Relaxed structures from a DFT study of S on As's site next to Sn on Ga's site in GaAs (F-43m)

They can include metastable forms, forms that only their symmetry keeps from distorting, and reference structures, such as a clean host or a free molecule. Many lattices were held, and may come from another functional. Learned potentials proposed many of the starting structures, and made any amorphous part.

A supercell with the defect (31 As, 31 Ga, 1 S and 1 Sn atoms), relaxed in r2SCAN:
64
Lattice="0 0 -11.3358 11.3362 0 0 0 -11.3362 0" pbc="T T T"
Ga 2.811 -8.481 -11.308
Ga 8.501 -8.499 -11.317
Ga 5.717 -5.721 -11.328
Ga 8.479 -2.812 -11.307
As 1.39 -4.201 -9.956
As 4.201 -1.39 -9.957
As 7.058 -9.907 -9.915
As 4.253 -7.079 -9.92
As 9.907 -7.056 -9.914
As 7.074 -4.254 -9.921
As 1.403 -9.804 -9.827
As 9.803 -1.404 -9.826
Ga 2.816 -11.29 -8.5
Ga 8.445 -11.298 -8.452
Ga 5.648 -8.496 -8.49
Ga 11.3 -8.444 -8.452
Ga 2.825 -5.638 -8.536
Ga 8.494 -5.645 -8.49
Ga 5.637 -2.824 -8.536
Ga 11.292 -2.816 -8.499
As 4.268 -9.936 -7.067
As 9.892 -9.891 -7.058
As 1.432 -7.072 -7.094
As 7.086 -7.086 -7.086
As 9.936 -4.267 -7.067
As 4.248 -4.248 -7.105
As 1.408 -1.407 -7.102
As 7.072 -1.431 -7.094
Ga 11.329 -11.329 -5.685
Ga 2.836 -8.517 -5.671
Ga 0.013 -5.709 -5.682
Ga 5.668 -5.668 -5.684
Ga 2.831 -2.831 -5.697
Ga 8.516 -2.835 -5.671
Ga 5.708 -0.014 -5.682
Ga 8.484 -8.484 -5.632
As 4.263 -7.105 -4.264
As 1.449 -4.318 -4.315
As 7.104 -4.263 -4.264
As 4.317 -1.45 -4.315
As 1.4 -9.934 -4.238
As 7.084 -9.932 -4.238
As 9.931 -7.084 -4.237
As 9.934 -1.4 -4.237
Ga 0.021 -2.925 -2.951
Ga 2.924 -0.022 -2.951
Ga 8.515 -11.312 -2.807
Ga 5.653 -8.524 -2.827
Ga 11.313 -8.515 -2.807
Ga 2.857 -5.689 -2.843
Ga 8.523 -5.652 -2.826
Ga 5.689 -2.857 -2.843
S 1.935 -1.934 -1.995
As 4.202 -9.939 -1.401
As 9.909 -9.908 -1.375
As 1.416 -7.083 -1.422
As 7.107 -7.108 -1.43
As 4.336 -4.336 -1.422
As 9.938 -4.202 -1.401
As 7.083 -1.416 -1.423
Ga 2.908 -2.908 -0.06
Sn 0.255 -0.257 -0.089
Ga 5.664 -11.335 -0.012
Ga 11.335 -5.663 -0.012

A supercell with the defect (31 As, 31 Ga, 1 S and 1 Sn atoms), relaxed in HSE06:
64
Lattice="0 0 -11.3358 11.3362 0 0 0 -11.3362 0" pbc="T T T"
Ga 2.809 -8.483 -11.306
Ga 8.505 -8.503 -11.319
Ga 8.482 -2.81 -11.306
As 1.388 -4.199 -9.956
As 4.199 -1.387 -9.957
As 7.058 -9.905 -9.916
As 4.253 -7.075 -9.923
As 9.906 -7.058 -9.914
As 7.074 -4.254 -9.923
As 1.398 -9.813 -9.83
As 9.81 -1.398 -9.828
Ga 2.816 -11.291 -8.497
Ga 8.448 -11.296 -8.454
Ga 5.648 -8.493 -8.492
Ga 11.297 -8.449 -8.454
Ga 2.826 -5.636 -8.538
Ga 8.493 -5.647 -8.491
Ga 5.635 -2.826 -8.539
Ga 11.291 -2.816 -8.498
As 4.267 -9.932 -7.067
As 9.893 -9.893 -7.055
As 1.432 -7.073 -7.099
As 7.085 -7.086 -7.084
As 9.932 -4.267 -7.067
As 4.249 -4.249 -7.105
As 1.408 -1.409 -7.101
As 7.071 -1.432 -7.1
Ga 11.331 -11.332 -5.683
Ga 2.834 -8.513 -5.67
Ga 0.012 -5.71 -5.685
Ga 5.668 -5.668 -5.679
Ga 2.832 -2.832 -5.694
Ga 8.512 -2.834 -5.671
Ga 5.711 -0.013 -5.684
Ga 8.485 -8.485 -5.631
As 4.259 -7.101 -4.261
As 1.446 -4.318 -4.316
As 7.101 -4.26 -4.261
As 4.318 -1.446 -4.316
As 1.4 -9.932 -4.239
As 7.085 -9.932 -4.236
As 9.932 -7.085 -4.236
As 9.931 -1.4 -4.239
Ga 0.016 -2.925 -2.95
Ga 2.926 -0.017 -2.951
Ga 8.517 -11.313 -2.802
Ga 5.654 -8.522 -2.827
Ga 11.314 -8.517 -2.803
Ga 2.854 -5.684 -2.839
Ga 8.522 -5.653 -2.827
Ga 5.685 -2.854 -2.84
S 1.95 -1.949 -2.018
As 4.204 -9.936 -1.4
As 9.922 -9.921 -1.366
As 1.416 -7.083 -1.421
As 7.108 -7.109 -1.429
As 4.326 -4.326 -1.419
As 9.936 -4.204 -1.399
As 7.083 -1.416 -1.421
Ga 2.895 -2.895 -0.058
Sn 0.268 -0.27 -0.088
Ga 5.665 -11.334 -0.01
Ga 5.714 -5.715 0
Ga 11.334 -5.665 -0.009

A supercell with the defect (31 As, 31 Ga, 1 S and 1 Sn atoms), relaxed in PBEsol:
64
Lattice="0 0 -11.3358 11.3362 0 0 0 -11.3362 0" pbc="T T T"
Ga 2.813 -8.466 -11.308
Ga 8.526 -8.524 -11.328
Ga 5.724 -5.724 -11.328
Ga 8.465 -2.815 -11.308
As 1.382 -4.196 -9.96
As 4.195 -1.381 -9.96
As 7.06 -9.907 -9.925
As 4.253 -7.07 -9.917
As 9.907 -7.059 -9.923
As 7.068 -4.254 -9.917
As 1.408 -9.794 -9.83
As 9.79 -1.411 -9.828
Ga 2.823 -11.279 -8.497
Ga 8.443 -11.293 -8.452
Ga 5.651 -8.496 -8.494
Ga 11.294 -8.444 -8.453
Ga 2.823 -5.627 -8.539
Ga 8.496 -5.649 -8.493
Ga 5.626 -2.822 -8.539
Ga 11.28 -2.823 -8.497
As 4.28 -9.937 -7.061
As 9.889 -9.889 -7.057
As 1.431 -7.067 -7.102
As 7.087 -7.087 -7.088
As 9.937 -4.279 -7.06
As 4.242 -4.242 -7.098
As 1.405 -1.405 -7.115
As 7.066 -1.431 -7.102
Ga 11.331 -11.331 -5.692
Ga 2.842 -8.508 -5.681
Ga 0.019 -5.717 -5.668
Ga 5.668 -5.667 -5.686
Ga 2.821 -2.821 -5.696
Ga 8.508 -2.841 -5.68
Ga 5.716 -0.02 -5.668
Ga 8.482 -8.484 -5.626
As 1.398 -9.922 -4.255
As 4.264 -7.1 -4.265
As 1.448 -4.307 -4.307
As 7.101 -4.264 -4.265
As 4.306 -1.449 -4.306
As 9.923 -1.397 -4.254
As 7.088 -9.932 -4.228
As 9.93 -7.089 -4.228
Ga 2.922 -11.335 -2.957
Ga 0 -2.922 -2.957
Ga 8.528 -11.312 -2.801
Ga 5.653 -8.521 -2.826
Ga 11.314 -8.527 -2.802
Ga 2.86 -5.682 -2.843
Ga 8.521 -5.653 -2.826
Ga 5.683 -2.86 -2.843
S 1.905 -1.903 -1.991
As 9.96 -9.959 -1.354
As 4.202 -9.929 -1.396
As 1.416 -7.08 -1.433
As 7.117 -7.117 -1.429
As 4.332 -4.331 -1.418
As 9.929 -4.201 -1.397
As 7.081 -1.416 -1.433
Ga 2.895 -2.895 -0.061
Ga 0 -5.665 -0.017
Sn 0.316 -0.321 -0.047
Ga 5.665 0 -0.018

A supercell with the defect (31 As, 31 Ga, 1 S and 1 Sn atoms), relaxed in RPBE:
64
Lattice="0 0 -11.3358 11.3362 0 0 0 -11.3362 0" pbc="T T T"
Ga 2.803 -8.47 -11.3
Ga 8.53 -8.529 -11.322
Ga 5.733 -5.733 -11.329
Ga 8.469 -2.804 -11.301
As 1.374 -4.19 -9.959
As 4.189 -1.374 -9.959
As 7.052 -9.903 -9.923
As 4.251 -7.069 -9.917
As 9.903 -7.052 -9.922
As 7.068 -4.252 -9.917
As 1.386 -9.809 -9.841
As 9.805 -1.388 -9.839
Ga 2.815 -11.27 -8.496
Ga 8.444 -11.283 -8.456
Ga 5.643 -8.493 -8.489
Ga 11.284 -8.446 -8.457
Ga 2.82 -5.62 -8.543
Ga 8.493 -5.642 -8.488
Ga 5.619 -2.82 -8.544
Ga 11.271 -2.814 -8.497
As 4.279 -9.937 -7.055
As 9.886 -9.886 -7.051
As 1.438 -7.077 -7.111
As 7.087 -7.086 -7.086
As 9.938 -4.277 -7.055
As 4.241 -4.241 -7.098
As 1.406 -1.406 -7.114
As 7.075 -1.438 -7.111
Ga 11.332 -11.332 -5.693
Ga 2.839 -8.509 -5.673
Ga 0.02 -5.729 -5.679
Ga 5.666 -5.666 -5.686
Ga 2.82 -2.821 -5.692
Ga 8.508 -2.838 -5.674
Ga 5.728 -0.021 -5.678
Ga 8.479 -8.479 -5.62
As 1.39 -9.92 -4.25
As 4.262 -7.097 -4.261
As 1.443 -4.315 -4.313
As 7.098 -4.262 -4.262
As 4.314 -1.444 -4.313
As 7.087 -9.932 -4.224
As 9.931 -7.088 -4.224
As 9.92 -1.39 -4.25
Ga 2.923 -11.327 -2.959
Ga 11.327 -2.922 -2.958
Ga 8.53 -11.304 -2.792
Ga 5.647 -8.522 -2.823
Ga 11.305 -8.529 -2.792
Ga 2.859 -5.676 -2.839
Ga 8.522 -5.647 -2.823
Ga 5.677 -2.859 -2.841
S 1.951 -1.95 -2.038
As 4.196 -9.927 -1.391
As 1.416 -7.08 -1.432
As 7.126 -7.126 -1.432
As 4.337 -4.336 -1.408
As 9.927 -4.195 -1.391
As 7.081 -1.416 -1.433
As 9.975 -9.974 -1.332
Ga 2.892 -2.892 -0.056
Sn 0.35 -0.356 -0.082
Ga 0 -5.665 -0.019
Ga 5.665 -0.001 -0.02
